optB88-vdW//rev-vdW-DF2 gives the formation of CH3* and OH* from CH3OH* on molybdenum (110) precovered with CH2CHCHCH2 at an areal density of 1.8 × 10¹⁴ cm⁻² (1.12 nm² cell) (remark: the same calculation in rev-vdW-DF2 missed its lab check on clean surfaces' barriers; the layer has a lower arrangement that the search missed) an intrinsic activation energy of the surface step, from the adsorbed reactant of 0.94 eV, a reverse barrier referenced to the products adsorbed separately of 2.80 eV and a transition-state destabilisation relative to the clean surface, both energies referenced to the gas (positive = less stable) of 0.03 eV.
rev-vdW-DF2 gives CHCCHCCHO* → CHCCHCCH* + O* on Rh(100) (remark: this method missed its lab check) an intrinsic activation energy of the surface step, from the adsorbed reactant of 1.11 eV.
r²SCAN+rVV10//rev-vdW-DF2 predicts that the reaction Ir(acac)3* → Ir(CH3C(O)CC(CH3)O)(acac)2* + H* on Ir(211) predosed with 5.5 CH3 per nm² (1.82 nm² cell, acac: acetylacetonate) (remark: the same calculation in rev-vdW-DF2 missed its lab check on clean surfaces' barriers) has an intrinsic activation energy of the surface step, from the adsorbed reactant of 0.96 eV and a transition-state destabilisation relative to the clean surface, both energies referenced to the gas (positive = less stable) of 2.84 eV.
RPBE//rev-vdW-DF2 gives Ru(acac)2(CO)2* ⟶ Ru(acac)2(CO)* + CO* over Ru(0001) at a precoverage of 12.6 Si nm⁻² (1.59 nm² cell, acac: acetylacetonate) (remark: the surface itself rearranges; an adsorbed state may be short-lived; the layer has a lower arrangement that the search missed; the search may have missed a lower arrangement of the layer; DFT didn't follow the whole path; the reactant is unbound in this method, so this means little) an intrinsic activation energy of the surface step, from the adsorbed reactant of 1.54 eV.